Calculated properties

CsGaBr₄ in Pnma, No. 62 by r2SCAN+rVV10 -> minimum gallium–bromine bond distance d_min 2.32 angstrom, minimum cesium–bromine bond distance d_min 3.66 angstrom
Y₂IrAl₈ in P4/mmm, No. 123 by r2SCAN -> minimum iridium–aluminum bond distance d_min 2.52 angstrom, shortest Al–Al bond length 2.69 angstrom, minimum yttrium–aluminum bond distance d_min 3.00 angstrom
EuNpN₃ in Imma, No. 74 by r2SCAN -> minimum neptunium–nitrogen bond distance d_min 2.12 angstrom, minimum europium–nitrogen bond distance d_min 2.44 angstrom
BaMgSnTe₃ in P2₁/m, No. 11 by r2SCAN+rVV10 -> minimum magnesium–tellurium bond distance d_min 2.74 angstrom, minimum tin–tellurium bond distance d_min 2.95 angstrom, minimum barium–tellurium bond distance d_min 3.47 angstrom